Simulation summary

When calcium-site scandium (Sc_Ca) (9-fold site) in trigonal Ca3Mg2Cu2As4 (P-3m1) (substitution level 1/9) is calculated with DD-r2SCANH, the theoretical occupied-unoccupied gap is 0.000 eV.
When a neutral P vacancy in LiBaP (P-6m2) (54-atom cell) is calculated with HSE06 hybrid DFT, the theoretical occupied-unoccupied gap is 0.000 eV.
We ran optB88-vdW on monoclinic PbSnSSe (P2/m) and found that its theoretical occupied-unoccupied gap is 0.043 eV.
We ran vdW-DF-C09 on a neutral Cl vacancy (1-fold site) in TaCl3Br (Immm) (30-atom cell) and found that its theoretical occupied-unoccupied gap is 0.081 eV.
When monoclinic Hg2Ge2P3As (C2) is calculated with DFT (PBEsol), the theoretical occupied-unoccupied gap is 0.026 eV.
When orthorhombic MgHfNi2Bi2 (Fdd2) is calculated with r2SCAN+rVV10, the theoretical occupied-unoccupied gap is 0.179 eV.
We ran DFT (PBEsol) on neutral zinc on the tellurium site (Zn_Te) (site 2 of 6) in orthorhombic Cd3Zn5Te8 (Pmm2) (32 atoms/cell) and found that its theoretical occupied-unoccupied gap is 0.000 eV.
We ran rVV10 on Sb substituting for Te (site 1 of 7) in W4STe7 (P3m1) (1 in 28) and found that its theoretical occupied-unoccupied gap is 0.000 eV.
We ran HSE06 hybrid DFT on Ta substituting for Cd in Cu2CdSnTe4 (I-42m) (1 in 4) and found that its theoretical occupied-unoccupied gap is 0.000 eV.
When tellurium-site bismuth (Bi_Te) (site 1 of 2) in monoclinic Cd6SSe3Te2 (Pm) (substitution level 1/8) is calculated with DFT (PBEsol), the theoretical occupied-unoccupied gap is 0.000 eV.
We ran DFT-LDA on a neutral P vacancy in Ga6P2As3Sb (Pmm2) (24-atom cell) and found that its theoretical occupied-unoccupied gap is 0.000 eV.
We ran HSE06 hybrid DFT on FeNiSb6 (C2/m) and found that its theoretical occupied-unoccupied gap is 0.038 eV.